We ran r²SCAN+rVV10 on AuCl6CuK2 [P-1, no. 2] and found that its magnetic moment is 0.0 Bohr magnetons per atom.
When NaLi3TiSe4 [P-43m] is calculated with HSEsol, the magnetic moment is 0.0 Bohr magnetons per atom.
We ran r²SCAN+U on H2MnNiO4 [P21, no. 4] and found that its magnetic moment is 0.0 Bohr magnetons per atom.
When DyRh6Ta [Fm-3m, no. 225] is calculated with r²SCAN (remark: 4f moments left out), the magnetic moment is 0.0 Bohr magnetons per atom.
We ran r²SCAN on B2IrW2 [Immm, no. 71] and found that its magnetic moment is 0.0 Bohr magnetons per atom.
When F4Pb [I-42m, no. 121] is calculated with r²SCAN, the magnetic moment is 0.0 Bohr magnetons per atom.
We ran r²SCAN on Ru2ScTa [Fm-3m, no. 225] and found that its magnetic moment is 0.0 Bohr magnetons per atom.
When Ti2O3F [Imm2] is calculated with r²SCAN (remark: the magnetic order is undecided), the magnetic moment is 0.2 Bohr magnetons per atom.
When Cl2CsCu [R-3m, no. 166] is calculated with r²SCAN+rVV10, the magnetic moment is 0.0 Bohr magnetons per atom.
We ran HSE on BaHfLi2O8Si2 [P312, no. 149] and found that its magnetic moment is 0.0 Bohr magnetons per atom.
We ran r²SCAN on LaLiMn2O6 [R32, no. 155] and found that its magnetic moment is 0.0 Bohr magnetons per atom.
We ran r²SCAN+rVV10 on Cl2Co2O3Te [P21/m, no. 11] and found that its magnetic moment is 0.0 Bohr magnetons per atom.
When Ag2Au2Mn [C2/m, no. 12] is calculated with GGA-PBE, the magnetic moment is 0.8 Bohr magnetons per atom.
We ran r²SCAN on Ge2Ni5PSr [Cmcm, no. 63] and found that its magnetic moment is 0.0 Bohr magnetons per atom.
When hafnon (HfO4Si) is calculated with PBE0, the magnetic moment is 0.0 Bohr magnetons per atom.
When F5Mn2 [C2/c, no. 15] is calculated with PBE+U (remark: the magnetic order is undecided), the magnetic moment is 0.1 Bohr magnetons per atom.